DFT results

[one-shot HSE06 on r2SCAN+rVV10 orbitals and geometries] a free-standing (101) film of 10 cation layers cut from rutile (P42/mnm) TiO2, bare (remark: not checked against measurements; these methods wrongly put other TiO2 phases below rutile): energy above the bulk P42/mnm rutile phase = 173.5 meV per cation